N_O-H complex near the a-Al$_{2}$O$_{3}$/a-InGaZnO$_{4}$ interface, 0.6 Å into the amorphous InGaZnO4 from interface 2 by r2SCAN (remark: one site in one model; includes a wider rearrangement of the stack; an unsure charge correction; its depth differs with its charge; not checked against measurements) -> H dissociation energy to interstitial H 4.7 Å into a-InGaZnO$_{4}$, E$_{F}$ at mid-gap of a-InGaZnO$_{4}$ -0.22 eV